First-principles data

## dissociation step c-CH(SiI)CHCHCHCH(ad) → c-C5H5(ad) + SiI(ad) on the Si-terminated (011) face of MnP-structured RhSi (axis convention b < a < c)
harmonic transition-state theory on rev-vdW-DF2 results
remark: this method missed its lab check on barriers; further bonds break past the saddle
base-10 logarithm of the forward reaction rate constant in s⁻¹ at 200 °C: 6.3
base-10 logarithm of the forward reaction rate constant in s⁻¹ at 300 °C: 7.6
base-10 logarithm of the forward reaction rate constant in s⁻¹ at 400 °C: 8.5
log10 of the reverse rate constant in s⁻¹ at 300 °C, per site at unit coverages: 11.8

## D022 Al₃Hf [I4/mmm, tetragonal], after r2SCAN structural relaxation
r²SCAN with spin–orbit coupling results
ρ₀λ product along a (constant mean free path approximation): 15.1 ×10⁻¹⁶ Ω m²
ρ₀λ product along c (constant mean free path approximation): 16.1 ×10⁻¹⁶ Ω m²
resistivity times electron mean free path (same λ for all states, from the directional mean of the conductivity): 15.4 ×10⁻¹⁶ Ω m²

## the gas-phase reaction SiH2(NHtBu)2 → SiH(NHtBu)2 + H
CCSD(T)//PBE0-D3(BJ) results
ΔH_diss(298 K) of the bond: 393.1 kJ mol⁻¹

## GaInO₄Zn [P2/m, monoclinic], W–H defect pair (W_In–Hᵢ), ordered-cation cell, In site, coordination number 6 (O), d_avg = 2.19 Å, M = 1 μB (q = +3), M = 2 μB (q = +2)
DFT (r2SCAN) results
remark: the pair isn't bound at some charges; this method missed its lab check
triple donor level (3+/2+) above E_v: 1.57 eV
triple donor level (3+/2+) below E_c: 0.22 eV

## As substituting for Si at the coincidence interface of C54 TiSi2(001) with Ta-terminated WC-type TaN(0001), solute density one per 1.38 nm², 7:19 coincidence cell, 4.2° rotation, TaN strained by -1.2% and -1.8%, cell setting with a shortest and c longest
RPBE results
remark: the same calculation in r2SCAN missed its lab check; an idealized interface, with no sites tried inside the TaN; the conductor would break within itself first
effect of solute on work of separation, per solute atom, Rice-Wang (positive = cohesion-enhancing, negative = embrittling), TiSi₂-side fracture surface carrying the solute: -0.51 eV

## amorphous In-Ga-Zn-O (In:Ga:Zn = 1:1:2)
DD-RSH-CAM (Thomas-Fermi range) results
remark: a learned potential made the glass; this method's gaps are too wide, to judge by measurements; larger cells give narrower gaps
calculated E_g including tail states: 4.29 eV

## In+Nb co-substituted Hf₀.₅Zr₀.₅O₂ with the tetragonal P42/nmc structure (cation-site fractions: 12.5% In, 12.5% Nb), zero stress, one Hf₁₂Zr₁₂In₄Nb₄O₆₄ special quasirandom structure (SQS)
r²SCAN+rVV10 results
effective coordination number of Nb: 5.0
d_mean(Nb), bond length: 1.961 Å
effective coordination number of O: 3.0
d_mean(O), bond length: 2.111 Å

## Si–O bond-breaking step in the wet etching of SiO₂ (modeled by the Si(OSiH₃)(OH)₂-OSiH₃ cluster) by aqueous HF with acetic acid, with 3 extra water molecules treated explicitly, 1 mol L⁻¹ preassembled etchant, via an associative pathway
LC-ωPBE-D3(BJ)/SMD//B3LYP-D4 results
remark: this method missed its lab check
free energy of activation ΔG_act (25 °C, max. rise from reactants or any prior minimum): 58.1 kJ mol⁻¹
per-bond log10 TST rate (rate in s⁻¹) for 1 M preassociated etchant at T = 25 °C: 2.6